CsRb3Ni2Bi4 in Amm2 was studied in PBEsol, where its alloy formation enthalpy from the Cmcm parent compounds Cs2NiBi2 and Rb2NiBi2 equals -4.302 meV per atom.